Calculated properties

The etch step (*O)2SiF2 + FNO(g) → (*O)SiF3 + *ONO (FNO breaking the Si-O back bond) on low-quartz SiO2 (0001) surface capped with F at 9.7 atoms per nm² (1.44 nm² cell) was studied in r2SCAN+rVV10, where its μ⊥(products adsorbed) − μ⊥(initial surface) per cell, positive toward the vacuum equals 0.16 e Å. Within r2SCAN+rVV10, the etch step (*N)2(*NH)Si(OH) + HCl(g) → (*N)2(*NH)SiCl + H2O(g) (HCl replacing OH) on (0001) surface of β-Si3N4 terminated by OH (6.0 nm⁻²) and NH (6.0 nm⁻²) (1.50 nm² cell) (remark: the surface is metastable, as it has a lower form) is found to have an outward dipole moment of the cell at the TS relative to the unreacted surface of 0.10 e Å and a change in supercell dipole along the outward surface normal, from the pre-reaction surface to the post-reaction surface free of gaseous products of 0.04 e Å.